Computed values

Si3As4 in P-43m was studied in derived from AMSET without the carriers' screening of phonons (r2SCAN's bands fitted to HSE06's, with spin-orbit coupling), and from the phonons' Boltzmann equation (r2SCAN+rVV10), where its figure of merit zT at 600 K and optimal electron doping, with κ_l scaled from its 300 K value equals 0.332.